DFT results

A N dopant on an O site (N_O) (next to 1 As and 3 H) in monoclinic NaH₄AsO₅ (No. 11) (x_N = 10%) was studied in r²SCAN+SOC, where its total spin moment per cell equals 1 μB, its maximum spin magnetic moment on a single atom equals 0.576 μB and its maximum on-site orbital magnetic moment (absolute value) equals 0.001 μB.